| Compound | Case | Method | Remark | Transition-state energy (relative to the free gas and the empty glass) [eV] | Activation barrier (from the molecule's lowest state beside the bond) [eV] |
|---|---|---|---|---|---|
| densified amorphous SiO2 | reaction Si-O + HF → Si-F + H-O of one molecule with one Si-O bond, mean over 3 typical bonds | r2SCAN+rVV10 | barely checked against measurements; the glass is a bond-switching model; probably about 0.2 eV too low, to judge by coupled cluster on molecules; at some sites the attacked bond doesn't fully break | 1.02 | 0.97 |